Simulation summary

crystal, symmetry, case, theory, result
β-Ga2O3, C2/m, Ti–Zn defect pair (Ti_Ga–Zn_Ga), PBE0, pairing energy (> 0 is attractive) for (Ti_Ga–Zn_Ga)^2+ formed from Ti_Ga^1+ + Zn_Ga^1+ -0.12 eV; pairing energy (> 0 is attractive) for (Ti_Ga–Zn_Ga)^1+ formed from Ti_Ga^1+ + Zn_Ga^0 0.24 eV; pairing energy (> 0 is attractive) for (Ti_Ga–Zn_Ga)^0 formed from Ti_Ga^1+ + Zn_Ga^1- 0.62 eV; pairing energy (> 0 is attractive) for (Ti_Ga–Zn_Ga)^1- formed from Ti_Ga^0 + Zn_Ga^1- 0.06 eV
AgBiSCl2, Cmcm, Bi-site vacancy (V_Bi), r²SCAN with HSE06 band edges, (2-/3-) defect level above the top of the valence band 0.51 eV; (2-/3-) defect level below the bottom of the conduction band 1.45 eV